DFT results

We ran RPBE on r²SCAN+rVV10 geometries on one Cr atom on free-standing monolayer 1H-MoS2 with O substituting both S atoms of one column (remark: the same calculation in r2SCAN+rVV10 missed its lab check; the path crosses beside the opening) and found that its penetration transition-state energy vs. free atom is 1.54 eV and its ΔETS for passing through the sheet (ref. adatom on pristine sheet) is 2.37 eV. We ran rev-vdW-DF2 on r²SCAN+rVV10 geometries on one H atom + pristine monolayer graphene (free-standing) (remark: r2SCAN+rVV10 missed the one such barrier measured; partly strain, at r2SCAN+rVV10's lattice constant) and found that its energy of the membrane-crossing transition state relative to the separated atom and sheet is 3.18 eV and its energy relative to ½ H2 (at the transition state for passing through) is 5.60 eV. We ran RPBE on r²SCAN+rVV10 geometries on one Hf adatom on free-standing graphene with a H-saturated four-atom hole (one C and its three neighbours removed), one H per each of 6 edge atoms (remark: the same calculation in r2SCAN+rVV10 missed its lab check) and found that its penetration transition-state energy vs. free atom is -2.17 eV and its ΔETS for passing through the sheet (ref. adatom on pristine sheet) is -1.28 eV. We ran RPBE on r²SCAN+rVV10 geometries on single Ru adatom on a free-standing pristine InSe monolayer (remark: the same calculation in r2SCAN+rVV10 missed its lab check; may not be converged) and found that its penetration transition-state energy vs. free atom is -1.19 eV. When one Ir atom on free-standing pristine hexagonal bilayer SiO2 is calculated with rev-vdW-DF2 on r²SCAN+rVV10 geometries (remark: the same calculation in r2SCAN+rVV10 missed its lab check; the top is a crossing of two electronic states), the penetration transition-state energy vs. free atom is 0.03 eV. When one Ni atom on substrate-free monolayer 1H-MoSe2 with a Mo-centred vacancy including three of its first-shell Se atoms (cut from the top face) is calculated with RPBE on r²SCAN+rVV10 geometries (remark: the same calculation in r2SCAN+rVV10 missed its lab check; the top is a crossing of two electronic states), the penetration transition-state energy vs. free atom is -4.36 eV and the ΔETS for passing through the sheet (ref. adatom on pristine sheet) is -2.10 eV. When one Mo atom on free-standing monolayer 1H-MoS2 with Nb in place of one Mo is calculated with r²SCAN+rVV10 (remark: this method missed its lab check), the penetration transition-state energy vs. free atom is 0.26 eV, the ETS for penetration vs. bulk Mo is 6.25 eV and the ΔETS for passing through the sheet (ref. adatom on pristine sheet) is 1.44 eV. We ran RPBE on r²SCAN+rVV10 geometries on isolated Mg atom on defective free-standing ML 1T-HfS2 (one V_S, upper S sublayer) (remark: the same calculation in r2SCAN+rVV10 missed its lab check; may not be converged) and found that its penetration transition-state energy vs. free atom is 1.74 eV and its ΔETS for passing through the sheet (ref. adatom on pristine sheet) is 2.69 eV. When one magnesium atom on an unsupported 1H-phase WSe2 monolayer with one selenium vacancy on the upper side is calculated with HSE06+rVV10 on r²SCAN+rVV10 geometries (remark: the same calculation in r2SCAN+rVV10 missed its lab check; the top is a crossing of two electronic states), the penetration transition-state energy vs. free atom is 2.90 eV and the ΔETS for passing through the sheet (ref. adatom on pristine sheet) is 3.20 eV. We ran HSE06+rVV10 on r²SCAN+rVV10 geometries on single Zr adatom on a free-standing pristine GaS monolayer (remark: the same calculation in r2SCAN+rVV10 missed its lab check; the atom pulls one of the sheet's from its place) and found that its penetration transition-state energy vs. free atom is -2.38 eV. When Sr (single atom) / free-standing pristine 1L 1T-PtSe2 is calculated with RPBE on r²SCAN+rVV10 geometries (remark: the same calculation in r2SCAN+rVV10 missed its lab check; may not be converged), the penetration transition-state energy vs. free atom is 0.68 eV. When isolated Mn atom on defective free-standing ML 1T-SnS2 (one V_S, upper S sublayer) is calculated with r²SCAN+rVV10 (remark: this method missed its lab check), the penetration transition-state energy vs. free atom is -2.34 eV, the ETS for penetration vs. bulk Mn is 1.11 eV and the ΔETS for passing through the sheet (ref. adatom on pristine sheet) is 0.94 eV.